First-principles data

Crystal	Symmetry	System	Functional	Hole mass (harmonic mean over directions) [m_e]
gallium aluminum sulfide (GaAlS3)	Cc	+1.5% biaxial strain in the (001) plane, other dimensions held	DFT (PBE)	1.518